First-principles data

We ran RPBE on r2SCAN geometries on K interstitial in a-Ta50C25N25 (relaxed from the largest voids, mean over sites) (remark: the same calculation in r2SCAN missed its lab check; a learned potential made the glass; other atoms move most in some hops; single hops understate the barrier to diffusion) and found that its smallest single-jump activation barrier is 2.19 eV and its E_sol at the TS of the minimum-barrier hop (vs. bulk K) is 5.87 eV.

We ran PBEsol on r2SCAN geometries on an extra Y atom in amorphous NbN (relaxed from the largest voids, mean over sites) (remark: the same calculation in r2SCAN missed its lab check; a learned potential made the glass; the glass settled further at some sites; other atoms move most in some hops; single hops understate the barrier to diffusion) and found that its smallest single-jump activation barrier is 3.02 eV and its E_sol at the TS of the minimum-barrier hop (vs. bulk Y) is 1.47 eV.

When an extra Zn atom in amorphous Pd80Si20 (relaxed from the largest voids, mean over sites) is calculated with PBEsol on r2SCAN geometries (remark: the same calculation in r2SCAN missed its lab check; a learned potential made the glass; single hops understate the barrier to diffusion), the smallest single-jump activation barrier is 0.78 eV.

We ran PBEsol on r2SCAN geometries on Re interstitial in a-TiB2 (relaxed from the largest voids, mean over sites) (remark: the same calculation in r2SCAN missed its lab check; a learned potential made the glass; the glass settled further at some sites; single hops understate the barrier to diffusion) and found that its smallest single-jump activation barrier is 2.27 eV and its E_sol at the TS of the minimum-barrier hop (vs. bulk Re) is 1.78 eV.

We ran PBEsol on r2SCAN geometries on Ge interstitial in a-Ti38B25N37 (relaxed from the largest voids, mean over sites) (remark: the same calculation in r2SCAN missed its lab check; a learned potential made the glass; other atoms move most in some hops; single hops understate the barrier to diffusion) and found that its smallest single-jump activation barrier is 0.89 eV and its E_sol at the TS of the minimum-barrier hop (vs. bulk Ge) is 2.37 eV.

We ran r2SCAN on La interstitial in a-Ti35Al15N50 (relaxed from the largest voids, mean over sites) (remark: this method missed its lab check; a learned potential made the glass; single hops understate the barrier to diffusion) and found that its smallest single-jump activation barrier is 2.17 eV.

When Ta interstitial in a-TiB2 (relaxed from the largest voids, mean over sites) is calculated with PBEsol on r2SCAN geometries (remark: the same calculation in r2SCAN missed its lab check; a learned potential made the glass; the glass settled further at some sites; single hops understate the barrier to diffusion), the smallest single-jump activation barrier is 3.50 eV and the E_sol at the TS of the minimum-barrier hop (vs. bulk Ta) is 2.05 eV.

We ran r2SCAN on Si interstitial in a-Ru80P20 (relaxed from the largest voids, mean over sites) (remark: this method missed its lab check; a learned potential made the glass; some hops end in hardly any well; other atoms move most in some hops; single hops understate the barrier to diffusion) and found that its smallest single-jump activation barrier is 0.83 eV.

We ran RPBE on r2SCAN geometries on Be interstitial in a-MoN (relaxed from the largest voids, mean over sites) (remark: the same calculation in r2SCAN missed its lab check; a learned potential made the glass; single hops understate the barrier to diffusion) and found that its smallest single-jump activation barrier is 0.74 eV.

We ran r2SCAN on an extra La atom in amorphous Hf41Si11N48 (relaxed from the largest voids, mean over sites) (remark: this method missed its lab check; a learned potential made the glass; single hops understate the barrier to diffusion) and found that its smallest single-jump activation barrier is 2.02 eV and its E_sol at the TS of the minimum-barrier hop (vs. bulk La) is 1.76 eV.

When an extra Ag atom in amorphous ZrB2 (relaxed from the largest voids, mean over sites) is calculated with RPBE on r2SCAN geometries (remark: the same calculation in r2SCAN missed its lab check; a learned potential made the glass; single hops understate the barrier to diffusion), the smallest single-jump activation barrier is 2.66 eV and the E_sol at the TS of the minimum-barrier hop (vs. bulk Ag) is 3.93 eV.

We ran RPBE on r2SCAN geometries on Y interstitial in a-W36Si14N50 (relaxed from the largest voids, mean over sites) (remark: the same calculation in r2SCAN missed its lab check; a learned potential made the glass; some hops don't start from their lowest state; single hops understate the barrier to diffusion) and found that its smallest single-jump activation barrier is 1.56 eV.

We ran PBEsol on r2SCAN geometries on Nb interstitial in a-Ru46W28N26 (relaxed from the largest voids, mean over sites) (remark: the same calculation in r2SCAN missed its lab check; a learned potential made the glass; the glass settled further at some sites; single hops understate the barrier to diffusion) and found that its smallest single-jump activation barrier is 1.19 eV.

We ran PBEsol on r2SCAN geometries on Mg interstitial in a-Ti35Al15N50 (relaxed from the largest voids, mean over sites) (remark: the same calculation in r2SCAN missed its lab check; a learned potential made the glass; single hops understate the barrier to diffusion) and found that its smallest single-jump activation barrier is 1.48 eV.

When In interstitial in a-Ta50N32O18 (relaxed from the largest voids, mean over sites) is calculated with r2SCAN (remark: this method missed its lab check; a learned potential made the glass; some hops don't start from their lowest state; single hops understate the barrier to diffusion), the smallest single-jump activation barrier is 2.49 eV and the E_sol at the TS of the minimum-barrier hop (vs. bulk In) is 4.27 eV.

We ran RPBE on r2SCAN geometries on Re interstitial in a-W39Si23N38 (relaxed from the largest voids, mean over sites) (remark: the same calculation in r2SCAN missed its lab check; a learned potential made the glass; the glass settled further at some sites; single hops understate the barrier to diffusion) and found that its smallest single-jump activation barrier is 1.41 eV and its E_sol at the TS of the minimum-barrier hop (vs. bulk Re) is 2.35 eV.

We ran PBEsol on r2SCAN geometries on an extra B atom in amorphous Cu50Zr50 (relaxed from the largest voids, mean over sites) (remark: the same calculation in r2SCAN missed its lab check; a learned potential made the glass; single hops understate the barrier to diffusion) and found that its smallest single-jump activation barrier is 0.87 eV.

We ran r2SCAN on Be interstitial in a-Ta50N32O18 (relaxed from the largest voids, mean over sites) (remark: this method missed its lab check; a learned potential made the glass; single hops understate the barrier to diffusion) and found that its smallest single-jump activation barrier is 1.08 eV and its E_sol at the TS of the minimum-barrier hop (vs. bulk Be) is 0.22 eV.

When an extra In atom in amorphous Ta50C25N25 (relaxed from the largest voids, mean over sites) is calculated with r2SCAN (remark: this method missed its lab check; a learned potential made the glass; some hops don't start from their lowest state; single hops understate the barrier to diffusion), the smallest single-jump activation barrier is 2.42 eV and the E_sol at the TS of the minimum-barrier hop (vs. bulk In) is 4.85 eV.

We ran r2SCAN on P interstitial in a-Ru46W28N26 (relaxed from the largest voids, mean over sites) (remark: this method missed its lab check; a learned potential made the glass; the glass settled further at some sites; single hops understate the barrier to diffusion) and found that its smallest single-jump activation barrier is 0.96 eV and its E_sol at the TS of the minimum-barrier hop (vs. bulk P) is 0.16 eV.

We ran r2SCAN on Pt interstitial in a-W39Si23N38 (relaxed from the largest voids, mean over sites) (remark: this method missed its lab check; a learned potential made the glass; single hops understate the barrier to diffusion) and found that its smallest single-jump activation barrier is 1.65 eV and its E_sol at the TS of the minimum-barrier hop (vs. bulk Pt) is 1.81 eV.

When P interstitial in a-W4N (relaxed from the largest voids, mean over sites) is calculated with PBEsol on r2SCAN geometries (remark: the same calculation in r2SCAN missed its lab check; a learned potential made the glass; some hops don't start from their lowest state; single hops understate the barrier to diffusion), the smallest single-jump activation barrier is 1.55 eV and the E_sol at the TS of the minimum-barrier hop (vs. bulk P) is 0.59 eV.

When an extra Y atom in amorphous Ti42Si8N50 (relaxed from the largest voids, mean over sites) is calculated with RPBE on r2SCAN geometries (remark: the same calculation in r2SCAN missed its lab check; a learned potential made the glass; a lower path may be missing; the glass settled further at some sites; single hops understate the barrier to diffusion), the smallest single-jump activation barrier is 2.02 eV and the E_sol at the TS of the minimum-barrier hop (vs. bulk Y) is 0.78 eV.

When an extra Y atom in amorphous Cu50Zr50 (relaxed from the largest voids, mean over sites) is calculated with RPBE on r2SCAN geometries (remark: the same calculation in r2SCAN missed its lab check; a learned potential made the glass; some hops end in hardly any well; single hops understate the barrier to diffusion), the smallest single-jump activation barrier is 1.40 eV.